{"compound": "ErNbN2", "space_group": "Pnma", "method": "r2SCAN", "ΔHf [eV atom⁻¹]": -1.66}
{"compound": "ferroelectric perovskite CdTiO3", "space_group": "Pna21", "method": "r2SCAN", "ΔHf [eV atom⁻¹]": -2.52, "experimental value": "CdTiO3 (phase not stated): formation enthalpy -1231.8 kJ/mol (298 K)"}
{"compound": "Sc2Hf2N3", "space_group": "C2/m", "method": "r2SCAN+rVV10", "ΔHf [eV atom⁻¹]": -1.86}
{"compound": "LaAuSb", "space_group": "P63/mmc", "method": "r2SCAN", "ΔHf [eV atom⁻¹]": -1.12}
{"compound": "Sn3TeS2", "space_group": "P-3m1", "method": "vdW-DF3-opt2", "ΔHf [eV atom⁻¹]": -0.41}
{"compound": "Ac2Al3Si", "space_group": "Pmm2", "method": "r2SCAN", "ΔHf [eV atom⁻¹]": -0.57}
{"compound": "PbNbSe2", "space_group": "P63/mmc", "method": "r2SCAN+rVV10", "ΔHf [eV atom⁻¹]": -0.84}
{"compound": "Y3GaN2", "space_group": "P63/mmc", "method": "r2SCAN+rVV10", "ΔHf [eV atom⁻¹]": -1.50}
{"compound": "ilmenite-type ZnGeO3", "space_group": "R-3", "method": "r2SCAN", "ΔHf [eV atom⁻¹]": -1.76}
{"compound": "Ca2AlSnSi2O9F", "space_group": "P1", "method": "r2SCAN", "ΔHf [eV atom⁻¹]": -3.06}
{"compound": "Ca6Ag16N", "space_group": "Im-3m", "method": "r2SCAN", "ΔHf [eV atom⁻¹]": -0.31}
{"compound": "CuIn2AsS2", "space_group": "I-4m2", "method": "HSE06", "ΔHf [eV atom⁻¹]": -0.51}
{"compound": "V2O5", "space_group": "Pnma", "method": "r2SCAN", "ΔHf [eV atom⁻¹]": -2.45, "experimental value": "V2O5 (Pmmn): formation enthalpy -373 kcal/mol (298 K)"}
{"compound": "Ba7Sb3O2", "space_group": "I4/mmm", "method": "r2SCAN+rVV10", "ΔHf [eV atom⁻¹]": -1.80}
{"compound": "CaZrSb", "space_group": "P4/nmm", "method": "r2SCAN", "ΔHf [eV atom⁻¹]": -0.92}
{"compound": "LuScN2", "space_group": "R-3m", "method": "r2SCAN", "ΔHf [eV atom⁻¹]": -2.10}
{"compound": "Zr2Co3Si5", "space_group": "Ibam", "method": "r2SCAN", "ΔHf [eV atom⁻¹]": -0.70}
{"compound": "GaMoO2", "space_group": "P2/c", "method": "r2SCAN", "ΔHf [eV atom⁻¹]": -1.44}
{"compound": "Th3P4-type La3Te4", "method": "r2SCAN+rVV10", "ΔHf [eV atom⁻¹]": -1.87}
{"compound": "TiW7", "space_group": "Im-3m", "method": "PBEsol", "ΔHf [eV atom⁻¹]": -0.07}
{"compound": "Bi3V16O32", "space_group": "P1", "method": "r2SCAN+U", "ΔHf [eV atom⁻¹]": -2.35}
{"compound": "TiSe3", "space_group": "P21/m", "method": "r2SCAN+rVV10", "ΔHf [eV atom⁻¹]": -0.97}
{"compound": "SrNi2P4", "space_group": "Fddd", "method": "r2SCAN", "ΔHf [eV atom⁻¹]": -0.73}
{"compound": "MgAgSb", "space_group": "I-4c2", "method": "r2SCAN", "ΔHf [eV atom⁻¹]": -0.26}